Simulation summary

formula & system & functional & remark & result \\
\hline
Pca2₁ HfO$_2$ with 6.25% La on cation sites, compensated by vacancies on 1.56% of O sites & (001) film, -1% biaxial strain, Hf$_{30}$La$_2$O$_{63}$ SQS cell, homogeneous polarization switching with polar and spacer layers interchanged & r2SCAN+rVV10 & this method missed its lab check; real films switch at far lower fields & theoretical intrinsic coercivity from the steepest slope of the polarization-reversal path, forward 14.9 MV/cm; E$_c$ (intrinsic, max. path slope, backward) 7.3 MV/cm \\
GaAs (gallium arsenide) & (C$_{As}$ + v$_{As}$) complex, charge -1, spin 1/2, about C1 symmetry, nucleus: Ga with 4 As at 2.45 to 2.46 Å, 4.14 Å from the atom with the most spin & DD-PBE0 on HSE06 geometries & this charge is never the stable one & Voronoi spin population of the atom 0.027 electrons \\